Calculated properties

formula  system  theory  remark  result
Cl-covered NiAl(110) at a coverage of 1.1 Cl atoms/nm², starting from the clean surface  A = 0.92 nm² per surface cell  r²SCAN+rVV10  from a provisional projection  avg. ICOHP (Al–Ni back bonds, intact), before modification, surface Al binding 1 added Cl -1.42 eV; average Al-Ni back-bond ICOHP after surface modification (unbroken bonds, surface Al with 1 added Cl) -1.26 eV
(010) face of orthorhombic NiSi (Pnma, b shortest), initially bare, with fluorine adsorbed at an areal density of 14.2 atoms nm⁻²  A = 1.13 nm² per surface cell  r²SCAN+rVV10  a rebuilt layer, which a real surface needn't reach; from a provisional projection; the starting surface has a lower form  bond-averaged ICOHP before surface treatment for the retained back bonds to nickel of a raised surface silicon atom binding 3 added F -1.19 eV; avg. intact Si-Ni back-bond ICOHP (after modification, lifted surface Si bonded to 3 added F) -3.44 eV
Ni(110) surface carrying 8.8 adsorbed hydrogen atoms per nm², with no termination before adsorption  A = 0.68 nm² per surface cell  r²SCAN+rVV10  from a provisional projection; its electronic state is in doubt  mean ICOHP of the intact Ni–Ni back bonds before modification, for surface Ni bonded to 1 H of the added atoms -1.08 eV; back-bond strength as mean ICOHP after modification, intact Ni–Ni bonds of surface Ni bonded to 1 added H -1.00 eV